First-principles data

harmonic transition-state theory on r2SCAN+rVV10//rev-vdW-DF2 gives the reaction Mo(NH2)Cl4* → Mo(NH)Cl4* + H* on Mo/N-terminated β-Mo2N(001) (remark: the same calculation in rev-vdW-DF2 missed its lab check on barriers) a log10 of the backward rate constant in site⁻¹ s⁻¹ at 300 °C and unit coverages of 1.4.